Formula; Space group; Functional; Result
BaFeAl3; Pm-3m; DFT-r2SCAN; highest spin moment in any atom-centred sphere 1.45 Bohr magnetons
Pd6ZnIn; P4/mmm; DFT-r2SCAN; "mean Bader effective charge Q_B of Pd -0.24 e; mean Bader effective charge Q_B of Zn 0.57 e; mean Bader effective charge Q_B of In 0.86 e"